Calculations on substitutional Cd in Ni (space group Fm3̄m) with RPBE (remark: this method missed its lab check) yield a ΔE^f (hydrostatic, ΔV/V0 = -1.5%) of 151 meV, a ΔE^f (hydrostatic, ΔV/V0 = +1.5%) of -145 meV, a change in defect formation energy at -2% biaxial strain in the (111) plane of 296 meV, a change in defect formation energy at +2% biaxial strain in the (111) plane of -269 meV, a formation energy change ΔE_form (uniaxial stress ∥ [100], -1% strain) of 28 meV and a formation energy change ΔE_form (uniaxial stress ∥ [100], +1% strain) of -28 meV.